Computed values

r2SCAN meta-GGA run on BeZnSi2P4 (Ama2, No. 40) finished: crystallographic density D_x = 2.957 g cm⁻³, mean NN distance = 2.202 Å, unit-cell edge length a = 7.393 Å, cell parameter along the b axis = 7.395 Å, cell length c = 10.45 Å